First-principles data

amorphous SiO2 with 4.1 OH per nm², reaction O-H* + RuCp2 → O-Ru(C5H5)* + CpH (RuCp2 = bis(cyclopentadienyl)ruthenium) at a full inhibitor layer of (dimethylamino)trimethylsilane (bound by SiMe3(NMe2) + H* → SiC3H9* + C2H7N; 2.8 per nm²), less one molecule per cell,, 1.45 nm² cell by HSE06-D3(BJ)//r2SCAN+rVV10 (remark: not checked against measurements; one patch of a glass that a learned potential made; the slab has a lower form) → apparent activation energy relative to the separated reactants 1.78 eV, activation energy from the adsorbed state 2.56 eV, ΔETS, inhibited minus uninhibited surface, each at its best site 1.01 eV, reaction energy from the separated reactants to the adsorbed products 0.81 eV, reaction energy between isolated reactants and isolated products 2.16 eV
a-InGaZnO4 (cooling rate 3 K/ps), 13 O atoms (those within 4 Å of the defect) at interstitial H (charge -1; as H on metal; nearest metals Zn at 1.6 Å, Zn at 1.8 Å, Ga at 2.8 Å, Ga at 3.0 Å and In at 3.1 Å) by r²SCAN (remark: not checked against measurements; a learned potential made the glass; usually not the lowest form at this charge; without the cell's charged background, about 0.2 eV higher per unit of positive charge) → mean initial-state ΔEB(O 1s) relative to the same atoms with no defect -0.09 eV